Computed values

| formula | system | method | remark | result |
|---|---|---|---|---|
| α-cristobalite SiO2(101) slab with 4.9 single Si–OH groups per square nanometer of surface | reaction In-O-H* + Sn(NMe2)4 → In-O-Sn(NMe2)3* + HNMe2 (next cycle's ligand exchange; following O-H* + InMe3 → O-InMe2* + CH4 and then O-InMe2* + H2O → O-InMe(OH)* + CH4 and then O-InMe(OH)* + H2O → O-In(OH)2* + CH4; the grafted In is bonded to one O and one OH of the surface), cell area 1.63 nm² | rev-vdW-DF2//r2SCAN+rVV10 | not checked against measurements; the starting surface has a lower form | ΔE_ads of the pre-reaction complex (negative when bound) -2.02 eV; ΔE_rxn (separated reactants → separated products) -1.42 eV; reaction energy from separated reactants to separated products at the most favorable site found -1.49 eV; energy change on going from infinitely separated reactants to surface-bound products, before any desorb -2.06 eV; energy change on desorption of the product molecule (adsorbed → gas) 0.64 eV |
| I-Ge(100) surface (2×1, 1 I on each dimer atom) | etch step (*Ge)2(*GeI)GeI + I2(g) → (*Ge)(*GeI)GeI2 + *GeI (I2 breaking the Ge-Ge back bond), cell area 1.28 nm² | rev-vdW-DF2//r2SCAN+rVV10 | not checked against measurements | ΔE_ads prior to reaction (< 0 when bound) -0.38 eV; product energy minus the sum of the isolated reactant energies 0.95 eV |
| OH-passivated Si(111) with one OH per outermost Si atom | etch step (*Si)3Si(OH) + HBr(g) → (*Si)3SiBr + H2O(g) (HBr replacing OH), cell area 1.15 nm² | r2SCAN+rVV10 | not checked against measurements; a proton is already shared or passed in the adsorbed state | ΔE_ads prior to reaction (< 0 when bound) -0.66 eV |
| β-Si3N4(0001) bearing 6.0 NH2 groups and 6.0 NH groups per nm² | reaction N-H* + Cu(dmap)2 → N-Cu(dmap)* + Hdmap (first ligand exchange; dmap = 1-dimethylamino-2-propoxo), 1.50 nm² supercell | HSE06-D3(BJ)//r2SCAN+rVV10 with a ωB97M-V cluster correction | not checked against measurements | adsorption energy of the reactant before it reacts (negative values mean binding) -0.98 eV; ΔE_rxn from the separated reactants to the separated products 0.58 eV; reaction energy excluding product desorption (separated reactants to adsorbed products) -0.14 eV; energy needed to release the adsorbed product into the gas phase 0.72 eV |
| 2×1-reconstructed 3C-SiC(001) surface, otherwise fully H-terminated | reaction H2(g) + Cl* → H* + HCl(g) (exchange with a surface group; the two bonds swap partners) at a surface Si atom, neighbouring Si atom carrying H, lateral cell area 1.52 nm² | ωB97M-V//r2SCAN+rVV10 | not checked against measurements | adsorption energy of the reactant before it reacts (negative values mean binding) -0.05 eV; ΔE_rxn from the separated reactants to the separated products 0.81 eV; reaction energy excluding product desorption (separated reactants to adsorbed products) 0.64 eV; energy needed to release the adsorbed product into the gas phase 0.17 eV |